First-principles data

Q: What does r2SCAN meta-GGA give for tetragonal Sc2ZrGa (P4/mmm, no. 123)?
A: The formation energy is -0.34 eV per atom.

Q: What does r2SCAN meta-GGA give for orthorhombic CaAgO2 (Pmma, no. 51)?
A: The formation energy is -1.73 eV per atom.

Q: What does r2SCAN meta-GGA give for rhombohedral Hf3TaFe8 (R3m, no. 160)?
A: The formation energy is -0.21 eV per atom.

Q: What does r2SCAN meta-GGA give for monoclinic Au3In2Sn (P2_1/m, no. 11)?
A: The formation energy is -0.17 eV per atom.

Task: estimate the r2SCAN meta-GGA result for LaY2Pd9 (P4/mmm).
Answer: formation energy -0.86 eV per atom

Q: What does r2SCAN+rVV10 give for C12H18N2Zn (P-1)?
A: The formation energy is -0.08 eV per atom.

Task: estimate the r2SCAN meta-GGA result for Y3Pd3Cu2 (Cmcm).
Answer: formation energy -0.66 eV per atom

Task: estimate the r2SCAN+rVV10 result for rhombohedral Tl2BaO2 (R-3m, no. 166).
Answer: formation energy -1.55 eV per atom

Q: What does r2SCAN meta-GGA give for monoclinic Ta2VPd8 (C2/m, no. 12)?
A: The formation energy is -0.35 eV per atom.

Q: What does r2SCAN meta-GGA give for tetragonal La3YRu8P8 (P4/mmm, no. 123)?
A: The formation energy is -1.15 eV per atom.

Q: What does r2SCAN meta-GGA give for orthorhombic Ca3GaAlSi2 (Imm2, no. 44)?
A: The formation energy is -0.56 eV per atom.

Q: What does r2SCAN meta-GGA give for rhombohedral Ca3Y3ScS8 (R-3m, no. 166)?
A: The formation energy is -2.37 eV per atom.

Task: estimate the r2SCAN meta-GGA result for orthorhombic SrCaZnAl (Amm2, no. 38).
Answer: formation energy -0.21 eV per atom

Task: estimate the r2SCAN+rVV10 result for orthorhombic LiAgThTe3 (Cmcm, no. 63).
Answer: formation energy -0.99 eV per atom

Task: estimate the r2SCAN meta-GGA result for rhombohedral Hf2VIr3 (R-3m, no. 166).
Answer: formation energy -0.87 eV per atom

Q: What does r2SCAN+rVV10 give for 1T-VSeS (P3m1, no. 156)?
A: The formation energy is -0.95 eV per atom.

Task: estimate the r2SCAN meta-GGA result for monoclinic Ba2AgGa2 (C2/m, no. 12).
Answer: formation energy -0.40 eV per atom

Task: estimate the r2SCAN meta-GGA result for rhombohedral Au2SnSb (R-3m, no. 166).
Answer: formation energy -0.05 eV per atom

Task: estimate the r2SCAN+rVV10 result for triclinic C7H8Cl3N4ORe (P-1, no. 2).
Answer: formation energy -0.24 eV per atom

Task: estimate the r2SCAN meta-GGA result for orthorhombic LaPdSnGe (Cmcm, no. 63).
Answer: formation energy -0.85 eV per atom

Q: What does r2SCAN meta-GGA give for orthorhombic Cs2CmNb2O7 (Cmcm, no. 63)?
A: The formation energy is -2.81 eV per atom.

Q: What does r2SCAN+rVV10 give for orthorhombic La2CoN (Immm, no. 71)?
A: The formation energy is -0.69 eV per atom.

In the lab, P4S4 (phase not stated) shows a formation enthalpy of -170.5 kJ/mol, or -0.2209 eV/atom (298 K).
Q: What does r2SCAN+rVV10 give for α-tetraphosphorus tetrasulfide (C2/c, no. 15)?
A: The formation energy is -0.16 eV per atom.

Q: What does r2SCAN meta-GGA give for Ag3Mg2USe6 (C2/m)?
A: The formation energy is -0.92 eV per atom.

Task: estimate the r2SCAN meta-GGA result for orthorhombic Ti2PdAu2 (Cmcm, no. 63).
Answer: formation energy -0.50 eV per atom

Task: estimate the r2SCAN meta-GGA result for tetragonal MgPtIn5 (P4/mmm, no. 123).
Answer: formation energy -0.24 eV per atom

Task: estimate the r2SCAN meta-GGA result for monoclinic Sr6RhZn2 (P2_1/c, no. 14).
Answer: formation energy -0.14 eV per atom

Task: estimate the r2SCAN+rVV10 result for trigonal CsAgPdBr6 (P312, no. 149).
Answer: formation energy -0.68 eV per atom

Task: estimate the r2SCAN meta-GGA result for tetragonal HfNiAs2 (P4/nmm, no. 129).
Answer: formation energy -0.69 eV per atom

Q: What does r2SCAN meta-GGA give for monoclinic Na2ZrTeS2 (C2/m, no. 12)?
A: The formation energy is -1.49 eV per atom.

Q: What does r2SCAN+rVV10 give for triclinic C12H12F5NO4Ti (P-1, no. 2)?
A: The formation energy is -0.69 eV per atom.

Task: estimate the r2SCAN meta-GGA result for tetragonal Sc2Rh5InB2 (P4/mbm, no. 127).
Answer: formation energy -0.89 eV per atom